First-principles data

* otherwise Cl-terminated Ge(001)-(2×1), reaction GeH4(g) → GeH3* + H* (dissociative adsorption) at the two atoms of one dimer (bare Ge and bare Ge), 2.56 nm² supercell: rev-vdW-DF2//r2SCAN+rVV10 (remark: r2SCAN+rVV10 missed its lab check on barriers) activation energy with respect to the adsorbed reactant 1.07 eV, transition state energy with respect to the isolated reactants 0.48 eV
* underdense amorphous InGaZnO4 of density 5.53 g/cm³, O atom (bonded to 2 In and 1 Zn at 1.87 to 2.08 Å), quenched, defect-free, sample ID 6: HSE06 on r2SCAN geometries (remark: such values missed their lab check; a learned potential made the glass) oxygen-17 quadrupolar coupling C_Q 4.80 MHz
* bare m-HfO2(-111) surface, ordered monolayer of the alcohol C18H38O (R-OH → RO* + H*, R = octadecyl, H* on a surface anion), 4.58 molecules/nm², 2 per cell: rev-vdW-DF2 (remark: not checked against measurements; protons moved, so the layer isn't quite the equation's product) reaction energy per molecule relative to the uncoated surface and gas-phase molecules (negative = favorable) -2.78 eV, ΔE_rxn per unit area (vs uncoated surface + gas, negative if exothermic) -12.7 eV/nm²
* amorphous In-Ga oxide (In:Ga = 1:5), O atom (neighbours Ga at 1.82 Å (which has 4 O), Ga at 1.85 Å (4 O), In at 2.10 Å (4 O); 2.69 Å from the defect) at an O vacancy holding one H (charge 0; as H on metal; the missing O was bonded to 1 In and 2 Ga; nearest metals Ga at 1.8 Å, In at 2.1 Å, Ga at 2.7 Å, Ga at 3.5 Å and Ga at 3.6 Å): r2SCAN meta-GGA (remark: a learned potential made the glass; it may ionize in a larger cell; this form is never the stable one in HSE06) atomic s spin population ρs in the PAW sphere 0.012 electrons, p-electron spin moment of the atom within its PAW sphere 0.041 electrons
* orthorhombic zirconium monosilicide [Cmcm], Zr_Si: PBEsol + defect scattering theory (remark: not checked against measurements) Δρ0,avg/c in the dilute limit 76.8 μΩ cm per at.%
* gaseous Se(CF3)2, name: bis(trifluoromethyl)selenium: ωB97M-V//ωB97X-D3(BJ) Se 4p contribution to the orbital occupied by the extra electron at the optimized anion geometry 46 %, C 2s contribution to the orbital occupied by the extra electron at the optimized anion geometry 18 %, C 2p contribution to the orbital occupied by the extra electron at the optimized anion geometry 18 %, F 2p contribution to the orbital occupied by the extra electron at the optimized anion geometry 12 %, weight of the relaxed anion's excess-electron orbital outside the span of the occupied free-atom shells 6 %, root-mean-square radius of the excess electron's orbital at the optimized anion geometry 1.9 Å
* clean W(110) surface, reaction MoO2Cl2 → MoO2Cl* + Cl* at a full inhibitor layer of butylphosphonic acid (bound by BuPO3H2 → PC4H10O3* + ½ H2; 5.4 per nm²), less one molecule per cell,, surface cell area 1.48 nm²: r2SCAN+rVV10 (remark: not checked against measurements; other bonds change too; the inhibitors move aside, over an unknown barrier; the reference layer relaxed to a lower form) reaction energy with the products still adsorbed, referenced to the separated reactants -2.92 eV
* the reaction CH3NH* → CH3* + NH* on Si-terminated C49-TiSi2(021) (axes a < c < b): harmonic transition-state theory on RPBE//rev-vdW-DF2 log10 of the forward rate constant in s⁻¹ at 200 °C -9.2, log10 of the forward rate constant in s⁻¹ at 300 °C -5.2, log10 of the forward rate constant in s⁻¹ at 400 °C -2.3, 300 °C reverse rate constant per site at unit coverages, log10(k/s⁻¹) -10.4
* amorphous In-Ga-Zn oxide (In:Ga:Zn = 1:3:2), O atom (bonded to 1 In and 2 Ga at 1.86 to 2.13 Å), defect-free, quenched sample 7: r2SCAN with semicore states (remark: such values missed their lab check; a learned potential made the glass) oxygen-17 quadrupolar coupling C_Q 4.14 MHz
* Si3N4 (amorphous), reaction Si-N + H2 → Si-H + H-N of one molecule with one Si-N bond, single site chosen for a low-energy TS and product: bond length 1.66 Å, Si under attack bound to 4 N, departing N bound to 2 Si with a bond angle of 113°: PBE0-D3(BJ) on r2SCAN+rVV10 geometries (remark: not checked against measurements; a learned potential made the glass) reactant complex energy with respect to the isolated molecule and the empty glass 1.40 eV
* PF(ads) → F(ads) + P(ads) on δ-Ni2Si(100) (Ni-terminated, cell axes b < a < c): optB88-vdW//rev-vdW-DF2 (remark: the same calculation in rev-vdW-DF2 missed its lab check) forward activation barrier from the adsorbed reactant 0.62 eV
* wurtzite GaN (11-20) slab model (space group P63mc, 10 cation layers, no substrate), relaxed in-plane lattice parameters, as-cut surface areas, clean surfaces: one-shot HSE06 on r2SCAN+rVV10 orbitals and geometries (remark: not checked against measurements) E_surf (mean of both faces) 1.9 J m-2, ΔE vs. bulk WZ (P63mc) 334.4 meV per cation
* solid Cu(C7H10F6NO)2 (C7H10F6NO has SMILES CNC(C)CC([O-])(C(F)(F)F)C(F)(F)F), molecular crystal, space group P2/c, 2 formula units per primitive cell: PBE0-D4//rev-vdW-DF2 (remark: the same calculation in rev-vdW-DF2 missed its lab check on differences between like compounds; melting and decomposition are ignored; this method overstates metal-organics' vapor pressures, on average over tenfold) log10 vapour pressure (Pa) at 25 °C -1.2, log10 vapour pressure (Pa) at 100 °C 2.3, log10 vapour pressure (Pa) at 150 °C 4.0, log10 vapour pressure (Pa) at 200 °C 5.2, sublimation temperature T_sub at a vapour pressure of 1 mmHg 368 K
* S-decorated Σ3(111)/[1-10] coherent twin GB in fcc-Ir, substituted for Ir, areal solute concentration 1.3 atoms/nm²: r2SCAN meta-GGA minimum S-Ir distance 2.34 Å, Bader charge of the S solute -0.19 e, change in grain boundary normal expansion with respect to the clean boundary 0.01 Å
* zinc-blende InAs [F-43m], Sn on In's site, charge +1: DFT (PBEsol) (remark: the host's gap nearly or wholly closes in this functional) Sn self-force constant (same in all directions) 9.2 eV/Å²
* Si + Br system (two neutral atoms in free space), lowest-energy electronic solution found, vs. two non-interacting atoms: scalar-relativistic ωB97M-V (remark: not checked against measurements) pair potential V(r) at r = 1.1 Å 62.06 eV, pair potential V(r) at r = 1.2 Å 40.73 eV, pair potential V(r) at r = 1.3 Å 25.69 eV, pair potential V(r) at r = 1.4 Å 15.30 eV, pair potential V(r) at r = 1.5 Å 8.243 eV, pair potential V(r) at r = 1.6 Å 3.546 eV
* reaction Ru(cyclo[CCHCHCHCHCH])(chd)* → Ru(chd)* + cyclo[CCHCHCHCHCH]* on Al-terminated RuAl(100), chd: 1,3-cyclohexadiene: rev-vdW-DF2 (remark: this method missed its lab check; the saddle has no imaginary mode on a rigid slab) forward activation barrier from the adsorbed reactant 0.87 eV
* aqueous half-reaction [Ir(NH3)4(H2O)2]⁴⁺ + e⁻ ⇌ [Ir(NH3)4(H2O)2]³⁺: ωB97M-V/SMD//B3LYP-D4 with 12 explicit outer waters (remark: the method's mean absolute error on like measurements is 0.19 V) standard electrode potential relative to the standard hydrogen electrode (SHE) 3.33 V
* amorphous In2O3, O atom (bonded to 4 In at 2.03 to 2.31 Å), defect-free, quenched sample 2: LAK on r2SCAN geometries (remark: such values missed their lab check; a learned potential made the glass) oxygen-17 quadrupolar coupling C_Q 1.90 MHz
* initially bare NiAl(110), after adsorbing 1.1 N per nm², reaction N(g) → N(surface), 0.92 nm² cell: rev-vdW-DF2//r2SCAN+rVV10 (remark: r2SCAN+rVV10 missed its lab check) average ΔE of reaction over the coverage range from zero to the present coverage -5.52 eV
* Me2S adsorbed on hydroxylated α-Al2O3(0001), with 15.3 bridging OH per nm², coverage 0.73 × 10¹⁴ cm⁻², molecular state: ωB97M-V//r2SCAN+rVV10 (remark: not checked against measurements) adsorption energy, defined as E(adsorbate/surface) − E(surface) − E(free adsorbate) -0.53 eV
* amorphous In-Ga-Zn oxide (In:Ga:Zn = 2:1:2), In atom (bonded to 6 O; 3.65 Å from the defect) at interstitial H (charge -1; as a hydroxyl; nearest metals In at 2.6 Å, In at 2.6 Å, Zn at 2.7 Å, Zn at 2.8 Å and Zn at 3.0 Å): HSE06 on r2SCAN geometries (remark: such values missed their lab check, which had only other elements; a learned potential made the glass; it may ionize in a larger cell; metals trap two of the electrons, and in HSE06 such forms are almost never as stable as charge +1; includes a lasting rearrangement of the glass; the sign means little, as η is near 1) indium-115 quadrupolar coupling C_Q -190 MHz
* P42/nmc tetragonal Hf0.5Zr0.5O2, Be on 3.12% of cation sites, compensating O vacancies on 1.56% of O sites, lattice-matched to the polar phase's (111) plane under 0% biaxial strain, own minimum-energy orientation, cation disorder from a single Zr16Hf15BeO63 SQS: r2SCAN meta-GGA (remark: not checked against measurements; the tetragonal cell is distorted, and is tetragonal only on average) shortest edge length of the pseudo-cubic unit cell 5.081 Å, middle pseudocubic lattice parameter 5.110 Å, longest pseudocubic lattice constant 5.175 Å
* methylated amorphous SiO2 (a model of SiOCH), with 2.8 Si-CH3 and 1.4 OH per nm², TiBr4 adsorbed, 1.45 nm² cell, gas at 10 Pa: transition-state theory on HSE06-D3(BJ)//r2SCAN+rVV10 (remark: not checked against measurements; one patch of a glass that a learned potential made; the slab may have a lower form) lg θeq for molecular adsorption at 250 °C, with no reactions considered -7.1